When Sn2ZrO6 (No. 162) is calculated with rigid-ion Morse (force field), the average volume per atom is 12.1 Å³/atom.

We ran vdW-DF-C09 on CdMgK2P2 (No. 115) and found that its average volume per atom is 24.5 Å³/atom.